Calculated properties

crystal, space group, case, method, result
GaBr2I, C2/m, at a pressure of 1 GPa, HSE06+D3, wavenumber of the lowest-lying optical phonon at the Brillouin zone centre (negative if imaginary) 20.42 cm^-1
ZrTi2InC, P4/mmm, -, DFT-HSE06, wavenumber of the lowest-lying optical phonon at the Brillouin zone centre (negative if imaginary) 125.5 cm^-1
AlKSi, P-6m2, -, DFT-PBEsol, wavenumber of the lowest-lying optical phonon at the Brillouin zone centre (negative if imaginary) 101.0 cm^-1
Tl2MgBaCl6, R-3, constrained to the SrMgTl2Cl6 lattice, DFT-r2SCAN, wavenumber of the lowest-lying optical phonon at the Brillouin zone centre (negative if imaginary) 32.38 cm^-1; average high-frequency dielectric constant 3.268; zero-frequency electronic refractive index (directional average) 1.808; birefringence (ne − no) -0.051
SnSrSeO6, P312, -, SevenNet-0+D3(BJ) (machine-learned potential), wavenumber of the lowest-lying optical phonon at the Brillouin zone centre (negative if imaginary) 100.8 cm^-1
CuAl2-type In2Cu, I4/mcm, -, DFT-HSE06, wavenumber of the lowest-lying optical phonon at the Brillouin zone centre (negative if imaginary) 68.50 cm^-1
LaNa2KI6, R3, (0001) plane strained biaxially by +1.5%, DFT-r2SCAN, wavenumber of the lowest-lying optical phonon at the Brillouin zone centre (negative if imaginary) 32.14 cm^-1; average high-frequency dielectric constant 3.200; zero-frequency electronic refractive index (directional average) 1.789; birefringence (ne − no) -0.001
Zn3HgSe2Te2, R3m, uniaxially strained by +2% along [1-100], DFT-PBEsol, wavenumber of the lowest-lying optical phonon at the Brillouin zone centre (negative if imaginary) 19.88 cm^-1
SnPb5S5Te, P3m1, -, optB88-vdW, wavenumber of the lowest-lying optical phonon at the Brillouin zone centre (negative if imaginary) 16.98 cm^-1
Pb3SrSe4, Cmmm, -, DFT-r2SCAN, wavenumber of the lowest-lying optical phonon at the Brillouin zone centre (negative if imaginary) 24.41 cm^-1
Cu2LiY3, P4/mmm, -, PET-MAD-S 1.6 (machine-learned potential), wavenumber of the lowest-lying optical phonon at the Brillouin zone centre (negative if imaginary) 63.05 cm^-1
ZnCd4S4Se, R3m, -, PET-OMat-S (machine-learned potential), wavenumber of the lowest-lying optical phonon at the Brillouin zone centre (negative if imaginary) 29.43 cm^-1
Al3Ga3TeSe2S3, P31m, "ε_biax = +2% in the (0001) plane, all other strains zero", rVV10, wavenumber of the lowest-lying optical phonon at the Brillouin zone centre (negative if imaginary) 67.81 cm^-1
Si, P21/m, at a pressure of 8 GPa, DFT-PBEsol, wavenumber of the lowest-lying optical phonon at the Brillouin zone centre (negative if imaginary) -54.91 cm^-1
MgZrIrAl, F-43m, on the lattice of MgZrIrIn, DFT-PBEsol, wavenumber of the lowest-lying optical phonon at the Brillouin zone centre (negative if imaginary) 118.5 cm^-1
Mo2TiSi2C5, P3m1, -, DFT-HSE06, wavenumber of the lowest-lying optical phonon at the Brillouin zone centre (negative if imaginary) 40.45 cm^-1